DFT results

## MnU₂ (P6/mmm, #191)
GGA-PBEsol results
lowest ω_opt(Γ) (< 0 if imaginary): 78.72 cm-1